Simulation summary

formula; system; theory; remark; In 1s binding energy shift without final-state effects, relative to the In average in the defect-free film [eV]; ΔE_B(In 1s, initial state) with respect to the same site in the defect-free cell [eV]
a-InGaZnO4 at a low density of 5.24 g/cm³; "In atom (bonded to 6 O; to 5 O without the defect; 2.63 Å from the defect) at interstitial H (charge +1; as a hydroxyl; nearest metals In at 2.6 Å, In at 2.7 Å, Ga at 3.0 Å, Ga at 3.1 Å and Zn at 3.1 Å)"; r²SCAN; "not checked against measurements; a learned potential made the glass; without the cell's charged background, about 0.2 eV higher per unit of positive charge; with the core hole its sign may differ"; -0.17; 0.20